Simulation summary

SrPd5Bi2 in Immm, (001) surface, 17.2 Å film
functional: HSE06 hybrid DFT
theoretical band gap: 0.0 eV

GeSi6C6Sn in Cm, neutral Si vacancy (site 5 of 6), 28-atom cell, from the pure elements
functional: MS-B86bl
remark: doubtful: it includes the strain energy of another functional's geometry
E_form: 0.6 eV

LaCu2Sb2Se2O4 in Fmmm, #69, Cd_Cu center, 1/6 substitution
functional: rev-vdW-DF2
remark: doubtful: the average over energy may be far from the value at the Fermi level itself, and can even change the other way
D(E) averaged from about 0.4 eV below to about 0.4 eV above E_F: 0.209 states/eV per atom

Pd5Sn in Cmme, #67, (110) slab, 6.8 Å slab
functional: r2SCAN+SOC
D(E) averaged from about 0.2 eV below to about 0.2 eV above E_F: 0.846 states/eV per atom

TaIr in Pmma, (001) surface, 9.6 Å film
functional: HSE06 hybrid DFT
theoretical band gap: 0.0 eV

Pt4AuSn in P21/m, #11, Al_Pt center (next to 1 Au, 10 Pt and 1 Sn), 1/16 substitution
functional: r2SCAN+SOC
D(E) averaged from about 0.4 eV below to about 0.4 eV above E_F: 0.436 states/eV per atom

Ba4HfRu3O12 in R-3m, #166
functional: MACE-MPA-0 (machine-learned potential)
modulus of rigidity (Hill average): 39.54 GPa
polycrystalline Young's modulus (Hill): 105.8 GPa
elastic stiffness c11: 175.7 GPa
elastic stiffness c12: 70.86 GPa
elastic stiffness c13: 69.65 GPa
elastic stiffness c33: 208.6 GPa

Cd5S3Se2 in Immm, #71, neutral V_S center (site 2 of 2), supercell size: 30 atoms, reference: pure elements
functional: HSE06 hybrid DFT
remark: doubtful: it includes the strain energy of another functional's geometry
E_form: 2.6 eV

Sn4BiTe5 in I4/m, #87, (110) slab, 7.0 Å slab
functional: DFT (PBEsol)
theoretical band gap: 0.0 eV

Sn2Si5C6Ge in Cm, #8, Ga_Si center (site 2 of 5), 6.67% Ga doping
functional: r2SCAN meta-GGA
D(E) averaged from about 0.4 eV below to about 0.4 eV above E_F: 0.076 states/eV per atom

TaMoN in P4/nmm, #129, Sb_Mo center, 25% Sb doping
functional: DFT (PBEsol)
D(E) averaged from about 0.4 eV below to about 0.4 eV above E_F: 0.402 states/eV per atom

TiIrO4 in Pmn21, #31, (010) slab, 9.1 Å slab
functional: HSE06 hybrid DFT
E_vac − E_F: 6.6 eV

CaZrSi2O7 in C2, Sb substituting for Si, 1 in 6
functional: TASK
total magnetization of the cell: 1 Bohr magnetons
largest single-site spin moment (m_max): 0.247 Bohr magnetons

Ti5MoCu2 in I4/mmm, #139, neutral Ti_Mo center, supercell size: 32 atoms, reference: pure elements
functional: PET-OMat-S (machine-learned potential)
E_form: 0.4 eV

BaCuAs in I41md, #109
functional: r2SCAN meta-GGA
remark: doubtful: the gap is so narrow that the bands may be inverted
electron band mass: 0.10 m0

In3Ga2Al2Sb7 in Cm
functional: HSE06 hybrid DFT
theoretical maximum bandgap in the neighbourhood of the Fermi energy: 0.549 eV
theoretical E_LUMO − E_HOMO: 0.549 eV

RbGdTe4 in P4/nbm, (100) surface, 10.1 Å film
functional: HSE06 hybrid DFT
ionization potential: 5.0 eV

TiNiCu2 in P21/m, #11, (010) slab, 7.5 Å slab
functional: SevenNet-0 (machine-learned potential)
surface energy σ: 1.4 J/m²

V6IrAl in Pm-3, #200, neutral vanadium antisite on the iridium site, calculated in a cell of 32 atoms
functional: HSE06 hybrid DFT
D(E) averaged from about 0.4 eV below to about 0.4 eV above E_F: 0.633 states/eV per atom

Ba3ZnO4 in R-3c, #167, neutral V_Ba center, calculated in a cell of 32 atoms
functional: r2SCAN meta-GGA
total magnetization of the cell: 2 Bohr magnetons
largest single-site spin moment (m_max): 0.500 Bohr magnetons

Ca5MgS6 in C2/m, #12
functional: r2SCAN meta-GGA
average volume per atom: 22 Å^3/atom

VCuAl, film, in (001) orientation,, film thickness ~8 Å
functional: HSE06 hybrid DFT
remark: doubtful
E_vac − E_F: 4.5 eV

YBr3, sheet
functional: HSE06 hybrid DFT
ionization potential: 8.4 eV

RbKCa2Sb2 in P4mm, #99
functional: vdW-DF2
theoretical band gap: 1.3 eV

Hf2ZrTiSe8 in P2/m, #10
functional: HSE06+D3
mean spacing of neighbouring layers: 6.286 Å

Au3Cu3Ga in P63/m, #176, (10-10) slab, 12.5 Å slab
functional: PET-OMat-S (machine-learned potential)
surface energy σ: 1.0 J/m²

IrAl3 in Cmcm, #63
functional: v2-sregTM
D(E) averaged from about 0.2 eV below to about 0.2 eV above E_F: 0.219 states/eV per atom

SiO2 in P1, Pd substituting for Si (site 2 of 4), 1 in 8
functional: optB88-vdW
substitution energy E_sub: 9.4 eV

NaBe4As3 in P4/mmm, #123, neutral H_i center, calculated in a cell of 64 atoms
functional: AM05
remark: doubtful: differences from other cells or methods may come from unequal k-meshes, smearings or other settings
largest single-site spin moment (m_max): 0.213 Bohr magnetons

stannite Cu2CdSnTe4, Mo_Cd center, 1/4 substitution
functional: HSE06 hybrid DFT
remark: doubtful: the result may have an error that comes from the set-up or the analysis
theoretical E_LUMO − E_HOMO: 0.000 eV

Sc6Cu5Zn in Cmmm, #65, (010) slab, 6.8 Å slab
functional: DFT (PBEsol)
surface energy σ: 1.5 J/m²

AgScCdAl in Pmmm
functional: r2SCAN-L
theoretical band gap: 0.0 eV